{"compound": "ScAg2InO4", "space_group": "P-3m1", "system": "(11-20) surface, 8.1 Å film", "method": "TM", "remark": "doubtful: it includes the strain energy of another functional's geometry", "surface energy per unit area [J m-2]": 1.20}
{"compound": "V5Ir (010) surface", "space_group": "Cmmm", "system": "thickness t = 12.5 Å", "method": "vdW-DF2", "work function Φ [eV]": 4.87}
{"compound": "Pd8Au2Te (100) surface", "space_group": "C2/m", "system": "thickness t = 6.9 Å", "method": "BLYP", "work function Φ [eV]": 4.69}
{"compound": "MgCd4HgTe6", "space_group": "Cm", "system": "neutral magnesium self-interstitial (Mg_i), supercell of 36 atoms", "method": "HSE06", "calculated widest band gap in the vicinity of the Fermi level [eV]": 0.977, "calculated HOMO-LUMO gap [eV]": 0.977}
{"compound": "AuNiSb", "space_group": "F-43m", "system": "neutral antimony vacancy defect (VSb), relative to the pure elements, supercell of 24 atoms", "method": "r2SCAN+SOC", "defect formation enthalpy ΔHf [eV]": 2.39}
{"compound": "PdNi3", "space_group": "C2/m", "method": "MEAM (force field)", "bulk modulus K [GPa]": 187}
{"compound": "Ga4P2SbAs", "space_group": "Pm", "method": "MACE-MPA-0 (machine-learned potential)", "polycrystalline longitudinal sound velocity [km s⁻¹]": 4.978, "aggregate shear-wave velocity VS [km s⁻¹]": 2.778, "θD from elastic constants [K]": 320.5}
{"compound": "MoSn2", "space_group": "I4/mcm", "system": "neutral molybdenum vacancy defect (VMo), Mo-rich limit, 24-atom supercell", "method": "r2SCAN", "defect formation enthalpy ΔHf [eV]": 0.96}
{"compound": "Ni2PtI9", "space_group": "P3", "method": "MACE-MPA-0 (machine-learned potential)", "mean atomic volume [A^3/atom]": 33.1}
{"compound": "Ta6VFe (100) surface", "space_group": "I4/mmm", "system": "thickness t = 11.2 Å", "method": "HSE06", "remark": "doubtful: it includes the strain energy of another functional's geometry", "surface energy per unit area [J m-2]": 2.76}
{"compound": "La2Sc", "space_group": "R32", "system": "(10-10) surface, 3.6 Å film", "method": "LDA", "remark": "doubtful: it includes the strain energy of another functional's geometry", "surface energy per unit area [J m-2]": 1.11}
{"compound": "Ag4Zn3 (100) surface", "space_group": "I4/mmm", "system": "thickness t = 4.6 Å", "method": "PBEsol", "remark": "doubtful", "density of states within about 0.2 eV of the Fermi energy [states/eV per atom]": 0.378}
{"compound": "IrGe (100) surface", "space_group": "Pnma", "system": "thickness t = 11.1 Å", "method": "HSE06", "work function Φ [eV]": 4.87}
{"compound": "Sn7Si9", "space_group": "Pmm2", "system": "indium incorporated on the tin sublattice (InSn) (site 6 of 7), 1-in-14 replacement", "method": "PBEsol", "ΔE_sub [eV]": 0.17}
{"compound": "Mo3VSe5Te3", "space_group": "Pm", "method": "PBEsol+DMFT", "highest long-lived on-site d-electron moment in the paramagnetic (PM) phase [Bohr magnetons]": 0.380, "largest instantaneous d-shell moment m_inst [Bohr magnetons]": 1.873, "effective mass enhancement": 1.254}
{"compound": "Y3CuAl3Si2", "space_group": "P31m", "method": "LDA", "density of states within about 0.4 eV of the Fermi energy [states/eV per atom]": 0.420}